tetragonal yttrium digermanate
functional: r2SCAN, harmonic
lowest optical phonon at Γ (negative if imaginary) by r2SCAN: 65 cm⁻¹
highest phonon at Γ without the LO shift by r2SCAN: 887 cm⁻¹
lowest phonon among the waves that double the cell (negative if imaginary) by r2SCAN: 38 cm⁻¹
most imaginary phonon (negative, or 0 if there is none) by r2SCAN: 0 cm⁻¹
top of the phonon spectrum by r2SCAN: 896 cm⁻¹
mean phonon frequency by r2SCAN: 378 cm⁻¹

MgCdGe2P4 in I-4
functional: r2SCAN, harmonic
lowest optical phonon at Γ (negative if imaginary) by r2SCAN: 83 cm⁻¹
highest phonon at Γ without the LO shift by r2SCAN: 384 cm⁻¹
lowest phonon among the waves that double the cell (negative if imaginary) by r2SCAN: 60 cm⁻¹
most imaginary phonon (negative, or 0 if there is none) by r2SCAN: 0 cm⁻¹
top of the phonon spectrum by r2SCAN: 404 cm⁻¹
mean phonon frequency by r2SCAN: 238 cm⁻¹

Pt3Bi2S2 in I213
functional: r2SCAN, harmonic
lowest optical phonon at Γ (negative if imaginary) by r2SCAN: 26 cm⁻¹
highest phonon at Γ without the LO shift by r2SCAN: 352 cm⁻¹
lowest phonon among the waves that double the cell (negative if imaginary) by r2SCAN: -6 cm⁻¹
top of the phonon spectrum by r2SCAN: 352 cm⁻¹

Li2MgSi in P-43m, element: Li
functional: r2SCAN, harmonic
lowest optical phonon at Γ (negative if imaginary) by r2SCAN: 99 cm⁻¹
highest phonon at Γ without the LO shift by r2SCAN: 425 cm⁻¹
lowest phonon among the waves that double the cell (negative if imaginary) by r2SCAN: 90 cm⁻¹
most imaginary phonon (negative, or 0 if there is none) by r2SCAN: 0 cm⁻¹
top of the phonon spectrum by r2SCAN: 449 cm⁻¹
mean phonon frequency by r2SCAN: 260 cm⁻¹

CaAl2SiN4 in I-42m
functional: r2SCAN, harmonic
lowest optical phonon at Γ (negative if imaginary) by r2SCAN: 240 cm⁻¹
highest phonon at Γ without the LO shift by r2SCAN: 834 cm⁻¹
lowest phonon among the waves that double the cell (negative if imaginary) by r2SCAN: 118 cm⁻¹
most imaginary phonon (negative, or 0 if there is none) by r2SCAN: 0 cm⁻¹
top of the phonon spectrum by r2SCAN: 945 cm⁻¹
mean phonon frequency by r2SCAN: 493 cm⁻¹

Mg2Pb2AsP3 in C2
functional: r2SCAN+rVV10, harmonic
lowest optical phonon at Γ (negative if imaginary) by r2SCAN: 55 cm⁻¹
highest phonon at Γ without the LO shift by r2SCAN: 360 cm⁻¹
lowest phonon among the waves that double the cell (negative if imaginary) by r2SCAN: 37 cm⁻¹
top of the phonon spectrum by r2SCAN: 377 cm⁻¹
mean phonon frequency by r2SCAN: 199 cm⁻¹
ratio of the lowest phonon gap's upper edge to its lower (1 if there is no gap) by r2SCAN: 1.02

Sr2ZnGeSi2 in Pmm2
functional: r2SCAN+rVV10, harmonic
lowest optical phonon at Γ (negative if imaginary) by r2SCAN: 80 cm⁻¹
highest phonon at Γ without the LO shift by r2SCAN: 391 cm⁻¹
lowest phonon among the waves that double the cell (negative if imaginary) by r2SCAN: 59 cm⁻¹
most imaginary phonon (negative, or 0 if there is none) by r2SCAN: 0 cm⁻¹
top of the phonon spectrum by r2SCAN: 391 cm⁻¹
mean phonon frequency by r2SCAN: 170 cm⁻¹

ScTe5 in Cmcm
functional: r2SCAN+rVV10, harmonic
lowest optical phonon at Γ (negative if imaginary) by r2SCAN: 25 cm⁻¹
highest phonon at Γ without the LO shift by r2SCAN: 249 cm⁻¹
lowest phonon among the waves that double the cell (negative if imaginary) by r2SCAN: 7 cm⁻¹
most imaginary phonon (negative, or 0 if there is none) by r2SCAN: 0 cm⁻¹
top of the phonon spectrum by r2SCAN: 249 cm⁻¹
mean phonon frequency by r2SCAN: 108 cm⁻¹

Sr2Cd6In in P-3m1, element: Sr
functional: r2SCAN, harmonic
lowest optical phonon at Γ (negative if imaginary) by r2SCAN: 53 cm⁻¹
highest phonon at Γ without the LO shift by r2SCAN: 137 cm⁻¹
lowest phonon among the waves that double the cell (negative if imaginary) by r2SCAN: 7 cm⁻¹
top of the phonon spectrum by r2SCAN: 141 cm⁻¹

Pt3Bi2Se2 in I213
functional: r2SCAN, harmonic
lowest optical phonon at Γ (negative if imaginary) by r2SCAN: 15 cm⁻¹
highest phonon at Γ without the LO shift by r2SCAN: 223 cm⁻¹
lowest phonon among the waves that double the cell (negative if imaginary) by r2SCAN: -13 cm⁻¹
most imaginary phonon (negative, or 0 if there is none) by r2SCAN: -13 cm⁻¹
top of the phonon spectrum by r2SCAN: 223 cm⁻¹

BaAg2F4 in I41/a
functional: r2SCAN, harmonic
lowest optical phonon at Γ (negative if imaginary) by r2SCAN: -8 cm⁻¹
highest phonon at Γ without the LO shift by r2SCAN: 347 cm⁻¹
lowest phonon among the waves that double the cell (negative if imaginary) by r2SCAN: -19 cm⁻¹
most imaginary phonon (negative, or 0 if there is none) by r2SCAN: -19 cm⁻¹
top of the phonon spectrum by r2SCAN: 376 cm⁻¹

GaGe2Sb in R3m
functional: r2SCAN, harmonic
lowest optical phonon at Γ (negative if imaginary) by r2SCAN: 52 cm⁻¹
highest phonon at Γ without the LO shift by r2SCAN: 264 cm⁻¹
lowest phonon among the waves that double the cell (negative if imaginary) by r2SCAN: 41 cm⁻¹
most imaginary phonon (negative, or 0 if there is none) by r2SCAN: 0 cm⁻¹
top of the phonon spectrum by r2SCAN: 264 cm⁻¹
mean phonon frequency by r2SCAN: 164 cm⁻¹